Computed values

1. MnCu7Sb4 (Amm2), -2% uniaxial strain along [001]: DFT (PBE) calculated band gap 0.00 eV
2. NaCu₇O₄ (C2/m): PBE+D2 calculated band gap 0.80 eV
3. ordered Mg₀.₅Zn₀.₅O (R-3m): SCAN calculated band gap 3.30 eV [measured: Mg0.5Zn0.5O (alloy): band gap = 4.5 eV (film, metastable solid solution)]
4. Zr₃Nb₃SnSb (R3), +3.38% shear strain between [1-100] and [0001]: DFT-LDA calculated band gap 0.00 eV
5. B₂AsSb (P-4m2), +2% biaxial strain in the (001) plane, other dimensions held: GW (G0W0@PBE) calculated band gap 1.26 eV
6. rutile HfO₂ (P4₂/mnm): DFT-LDA calculated band gap 3.78 eV [measured: HfO2 (phase not stated): band gap = 5.8 eV]
7. RuCoGaAl (P4mm): optB88-vdW calculated band gap 0.00 eV
8. ordered Hf₀.₅Ti₀.₅S₂ (P-3m1), -2% biaxial strain in the (0001) plane: r2SCAN+D3(BJ) calculated band gap 0.42 eV
9. GaSnO₂ (R-3m), at 7.5 GPa: DFT (r2SCAN) calculated band gap 0.00 eV
10. W2S3Se (P3m1): DFT-LDA calculated band gap 0.58 eV
11. InScAl₂O₆ (P2₁/c): PBEsol0 calculated band gap 4.12 eV
12. NiAgIn₃ (P3m1), +1% biaxial strain in the (10-10) plane: DFT-LDA calculated band gap 0.00 eV
13. tetragonal ZrO₂, +1% uniaxial strain along [110]: DFT (PBEsol) calculated band gap 3.89 eV [measured: unstrained ZrO2 (tetragonal, P42/nmc): band gap = 5.8 eV]
14. Sn₂BiTaO₆ (Pmm2): HSE06@PBE calculated band gap 2.47 eV
15. ScTaO₄ (Pnc2), +1.6% uniaxial strain along [001]: HSE06+D3(BJ) calculated band gap 5.20 eV
16. TiMo₂B₆ (R-3m): DFT (PBEsol) calculated band gap 0.00 eV